Simulation summary

formula  symmetry  system  functional  remark  ²⁹Si Fermi contact term [MHz]  axial component b of the ²⁹Si hyperfine tensor (A∥ = a + 2b) [MHz]
4H-SiC  P6_3mc  Cl_C-P_Si associate, 4H polytype, charge -1, spin 1/2, on the hexagonal site of C and the quasi-cubic site of Si, about C1 symmetry, nucleus: Si with 4 C at 1.88 to 1.89 Å, 2.68 Å from the atom with the most spin  r2SCAN on HSE06 geometries  the isotropic part lacks core polarization  -23.0  -1.31
c-Si  -  Rh_i defect, charge +1, spin 1, about Td symmetry, nucleus: Si with 4 Si at 2.35 to 2.36 Å, 4.54 Å from the atom with the most spin, mean of 12 alike  DFT-HSE06  the isotropic part lacks core polarization  -6.80  -1.48